With optB88-vdW//rev-vdW-DF2, we obtain for Mo(N(CH3)2)4 adsorbed on Mo(321) precovered with 10.8 O per nm² (1.67 nm² cell) (remark: the same calculation in rev-vdW-DF2 missed its lab check on clean surfaces; the layer rearranges into a higher form than its reference, and a lower one may exist; an adsorbed state may be short-lived) a ΔE_ads relative to the clean surface (positive = weaker adsorption) of 0.66 eV.
With r2SCAN with HSE06 band edges, we obtain for substitutional manganese on the germanium site in rutile GeO₂ (in the growth that favours it most, with chemical potentials relative to the elements of -4 eV for Mn and -3.25 eV for Ge) (remark: not checked against measurements) a formation energy E_f of the defect with charge 0 for a Fermi level at the top of the valence band of 0.05 eV, a formation energy E_f of the defect with charge -1 for a Fermi level at the top of the valence band of 3.25 eV and a defect formation enthalpy with the Fermi energy at midgap of 0.05 eV.
With optB88-vdW//rev-vdW-DF2, we obtain for the reaction CO* → C* + O* on Al-terminated RuAl(100) precovered with 11.2 CO per nm² (1.07 nm² cell) (remark: the same calculation in rev-vdW-DF2 missed its lab check on clean surfaces' barriers; the surface itself rearranges; it binds differently on the clean surface) a transition-state destabilisation relative to the clean surface, both energies referenced to the gas (positive = less stable) of 2.39 eV.
Calculations on vanadium (V, which isn't a vacancy) on Hf's site in monoclinic HfO2 (P21/c) (charge +2, spin 1/2, about C1 symmetry, nucleus: Hf with 7 O at 2.02 to 2.25 Å, 2.2 Å from the atom with the most spin) with DD-PBE0 on HSE06 geometries (remark: a lower, rearranged state exists) yield a site spin magnetisation (Voronoi-cell integration) of -0.007 electrons.
Calculations on an O atom (bonded to 2 Ga and 2 Zn; to 2 Ga and 1 Zn without the defect; 2.59 Å from the defect) at interstitial H (charge -1; as H on metal; nearest metals Ga at 1.6 Å, Zn at 2.2 Å, Ga at 2.5 Å, Zn at 2.9 Å and Zn at 3.0 Å) in gallium zinc oxide (amorphous, 1 Ga per 1 Zn) with DFT-r2SCAN (remark: such values missed their lab check; a learned potential made the glass; usually not the lowest form at this charge) yield a ¹⁷O C_Q of 3.34 MHz and an electric field gradient asymmetry parameter of 0.48.
With r2SCAN+rVV10, we obtain for Zn3 cluster on Ti(0001) (unreacted with the surface) (remark: this method missed its lab check; the slab's magnetism may be an artefact) a flat-lying to heaped or upright conversion energy of 1.17 eV.
Calculations on the fourth transition structure for aqueous-phase cleavage of Si-N in Si(NH₂)F₂-N(SiH₃)₂ by H₂F₃⁻ ion, as a cluster model of silicon nitride (3 further explicit waters, etchant at 1 mol/L, associative path; at this point: 2 H transfers) with B3LYP-D4/C-PCM yield a distance between the central Si and the leaving N of 1.885 Å and an imag. freq. (abs. value) of 1071 1/cm.
Calculations on vacancy-mediated migration of rhenium in TiAl₃ (I4/mmm, No. 139) (starting from Re on Al's site and a vacancy of Al, whose lowest pair has Re moved to Ti's site) with DFT-r2SCAN yield a Bader charge on Re in the most stable configuration of -3.76 e, a Re magnetic moment in the lowest-energy configuration of 0 Bohr magnetons, a relaxation volume in the lowest-energy state of -7.2 Å3, a nearest rhenium-aluminum separation in the lowest-energy state of 2.58 Å and a nearest rhenium-titanium separation in the lowest-energy state of 2.71 Å.
With DFT-HSE06, we obtain for Mn on Ga's site next to a vacancy of Ga in wurtzite GaN (P63mc) (in its lowest form at each charge) (remark: the spin is unsure; not checked against measurements) a lowest diagonal component of the elastic dipole tensor in its principal axes, for charge state +1 and a Fermi level at the valence band edge (positive if it swells the crystal) of -1.4 eV, a second-largest principal value of the elastic dipole tensor P_ij at q = +1 with the Fermi level at the valence band edge (positive sign for expansion) of 1.4 eV and a largest principal elastic dipole component, q = +1, Fermi level referenced to and set at the VBM (positive sign for lattice dilation) of 5.9 eV.
With HSEsol, we obtain for Ga on In's site in bixbyite In2O3 (Ia-3) (in its lowest form at each charge) (remark: not checked against measurements) a lowest eigenvalue of the elastic dipole tensor in charge state 0 (positive for lattice expansion) of -10.0 eV, a middle principal value of the elastic dipole tensor P_ij at q = 0 (positive = expands the crystal) of -10.0 eV and a largest principal value of the elastic dipole tensor in charge state 0 (positive for lattice expansion) of -7.9 eV.
Calculations on the reaction O-TaCl4* + AlHMe2 → O-TaHCl3* + AlMe2Cl (ligand swap with a co-reactant; following O-H* + TaCl5 → O-TaCl4* + HCl; the grafted Ta is bonded to one O and one OH of the surface) on low-cristobalite SiO₂(101) with 4.9 single silanol groups per square nanometre (1.63 nm² cell) with rev-vdW-DF2//r2SCAN+rVV10 (remark: not checked against measurements) yield a reaction energy with both reactants and products at infinite separation of -0.28 eV, an overall reaction energy at the best site found, separated reactants to separated products of -0.40 eV, a reaction energy from separated reactants to adsorbed products, before desorption of -1.45 eV and an E_des of the gaseous product of 1.17 eV.
With DFT-PBEsol, we obtain for interstitial iron (Feᵢ) diffusion in sinoite (Si₂N₂O) (path: the lowest for long-range travel along one line, charge +2) (remark: not checked against measurements) a migration energy barrier of 0.64 eV and a ΔV_m (> 0 if the migration barrier rises under compression) of 11.2 Å3.